Q: What does r²SCAN give for a neutral Fe antisite on the Cr site (site 2 of 2) in MgFeCr$_{4}$O$_{8}$ in Imm2 (simulation box of 28 atoms)?
A: The average DOS within approximately ±0.4 eV of the Fermi level is 0.161 states/eV per atom, the spin polarisation near the Fermi level is -35.27 %, the cell spin magnetic moment is 6.981 μB and the highest spin magnetic moment among all atomic sites is 3.822 μB.

Task: estimate the vdW-DF3-opt2 result for Zr$_{2}$PtGe$_{2}$ in C2/m.
Answer: average DOS within approximately ±0.4 eV of the Fermi level 0.480 states/eV per atom

Q: What does PET-OMAD-S (machine-learned potential) give for HfTa$_{2}$Se$_{6}$ in C2/m (remark: doubtful: it includes the strain energy of another functional's geometry)?
A: The heat of formation is -0.97 eV atom⁻¹.

Task: estimate the PET-OMat-S (machine-learned potential) result for GdMn$_{2}$Si$_{2}$ in I4/mmm.
Answer: heat of formation -0.62 eV atom⁻¹

Q: What does mBEEF give for a neutral Ga antisite on the Sb site in In$_{2}$GaPSb$_{2}$ in I$\bar{4}$m2 (30-atom supercell, elemental reference states) (remark: doubtful: it includes the strain energy of another functional's geometry)?
A: The ΔE$_{f}$ is 1.35 eV.

Q: What does MACE-MPA-0 (machine-learned potential) give for TiIr$_{2}$In in P4/mmm?
A: The C44 is 43.27 GPa, the Poisson's ratio (Voigt–Reuss–Hill average) is 0.367, the longitudinal wave speed c$_{L}$ in a polycrystal is 4.317 km s⁻¹, the transverse wave speed c$_{T}$ in a polycrystalline solid is 1.981 km s⁻¹ and the Debye temperature derived from elastic moduli is 262.0 K.

Task: estimate the HSEsol+SOC result for Ta4RhSn in I422.
Answer: calculated band gap 0.00 eV

Task: estimate the HSE result for Au_Pt in Zr2Pt2AlBi in Fdd2 (1-in-8 replacement) (remark: doubtful: it includes the strain energy of another functional's geometry).
Answer: substitution energy E$_{sub}$ 2.50 eV

Q: What does r²SCAN give for the (100) face of YNiO$_{3}$ in Pnma (11.0 Å thick)?
A: The average DOS within approximately ±0.2 eV of the Fermi level is 0.118 states/eV per atom, the spin polarisation near the Fermi level is 99.09 % and the highest spin magnetic moment among all atomic sites is 0.964 μB.

Q: What does MACE-MPA-0 (machine-learned potential) give for the (11$\bar{2}$0) face of BaPd$_{2}$Ga in P6$_{3}$/mmc (8.8 Å thick)?
A: The surface energy γ is 0.70 J m-2.

Task: estimate the r²SCAN result for HfZrIr$_{2}$Sb$_{2}$ in P$\bar{4}$2m.
Answer: C33 245.5 GPa, C44 65.69 GPa, mixing enthalpy with respect to P$\bar{4}$2m HfIrSb and P$\bar{4}$2m ZrIrSb -6.801 meV/atom, Poisson's ratio (Voigt–Reuss–Hill average) 0.303, longitudinal wave speed c$_{L}$ in a polycrystal 4.602 km s⁻¹ and transverse wave speed c$_{T}$ in a polycrystalline solid 2.446 km s⁻¹

Q: What does r2SCAN+rVV10 give for substitutional As on the Bi site in BiInMn$_{2}$O$_{6}$ in R3 (1/4 substitution)?
A: The cell spin magnetic moment is 32 μB and the highest spin magnetic moment among all atomic sites is 3.956 μB.

Q: What does r²SCAN give for a neutral O interstitial in NiCu5In2 in P4/mmm (32-atom cell)?
A: The average DOS within approximately ±0.4 eV of the Fermi level is 0.354 states/eV per atom.

Q: What does PET-OMat-S (machine-learned potential) give for Cd6Sn2S4Te3Se in Fmm2?
A: The heat of formation is -0.38 eV atom⁻¹.

Q: What does GGA-PBEsol give for Mg$_{4}$B$_{15}$Ge in Cm (pair arrangement: intermediate) (remark: doubtful)?
A: The pair interaction energy E$_{int}$ (negative values indicate attraction) is -0.862 eV.

Q: What does optB86b-vdW give for TaGe$_{2}$ in P3$_{2}$12?
A: The average DOS within approximately ±0.4 eV of the Fermi level is 0.323 states/eV per atom.

Q: What does r²SCAN give for the (0001) face of Sc$_{4}$Ir$_{2}$Rh in R$\bar{3}$m (7.3 Å thick)?
A: The surface energy γ is 1.19 J m-2.

Task: estimate the HSE result for Cs$_{2}$PdTe$_{2}$ in Immm.
Answer: calculated band gap 1.29 eV

Q: What does mTASK give for substitutional vanadium on the Ge site in chalcopyrite MgGeAs$_{2}$ (1/8 substitution)?
A: The cell spin magnetic moment is 1 μB and the highest spin magnetic moment among all atomic sites is 1.712 μB.

Q: What does GGA-PBEsol give for a neutral Ni vacancy (4-fold site) in La2Ni3Zn5 in P-4m2 (30-atom cell)?
A: The average DOS within approximately ±0.4 eV of the Fermi level is 0.584 states/eV per atom.

Q: What does GGA-PBEsol give for a neutral Na vacancy in Na$_{2}$IrF$_{6}$ in P$\bar{3}$1m (27-atom supercell, elemental reference states)?
A: The ΔE$_{f}$ is 3.54 eV.

Task: estimate the PET-OMAD-S (machine-learned potential) result for MgAlInTe$_{4}$ in Ama2.
Answer: bulk modulus B 29 GPa

Q: What does r²SCAN give for the (100) face of Hf$_{2}$Au$_{3}$ in P4/nmm (8.8 Å thick)?
A: The electron work function is 3.99 eV.

Q: What does PET-OMat-S (machine-learned potential) give for Ga$_{3}$BN$_{2}$P$_{2}$ in P3m1 (remark: without LO-TO splitting)?
A: The highest phonon wavenumber at q = 0 (without LO–TO splitting) is 834 1/cm.

Task: estimate the r2SCAN+D3(BJ) result for the (100) face of NbPd$_{2}$ in I4/mmm (8.4 Å thick).
Answer: surface energy γ 2.97 J m-2

Q: What does HSE give for the (100) face of Ir$_{3}$RhIn$_{4}$ in I4/mmm (6.9 Å thick)?
A: The average DOS within approximately ±0.2 eV of the Fermi level is 0.400 states/eV per atom.

Q: What does HISS give for the (100) face of orthorhombic SrCuO$_{2}$ (7.2 Å thick)?
A: The electron work function is 2.08 eV.

Q: What does r²SCAN give for substitutional S on the O site (site 1 of 3) in YIrO$_{5}$ in C2/c (1/20 substitution)?
A: The substitution energy E$_{sub}$ is 2.18 eV.

Task: estimate the LDA+SOC result for C15 TiCo$_{2}$ in Fd$\bar{3}$m.
Answer: average DOS within approximately ±0.4 eV of the Fermi level 1.427 states/eV per atom

Q: What does DD-r2SCANH give for substitutional Bi on the Sr site in BaSr$_{2}$AlO$_{4}$F in I4/mcm (1/8 substitution) (remark: doubtful)?
A: The calculated largest gap near E$_{F}$ is 3.265 eV.

Q: What does HSE give for a slab model of the (100) surface of Ti$_{2}$MoAl$_{3}$ (thickness ≈ 8 Å, indices referred to the ordered cell)?
A: The calculated band gap is 0.00 eV.

Task: estimate the GGA-PBEsol result for TiFeAs in P$\bar{6}$2m.
Answer: average DOS within approximately ±0.4 eV of the Fermi level 0.832 states/eV per atom